| crystal | symmetry | theory | average volume per atom [Å³ per atom] |
|---|---|---|---|
| Ni$_3$Al$_2$AgCu$_9$ | Cm | PET-OMat-S (machine-learned potential) | 12.4 |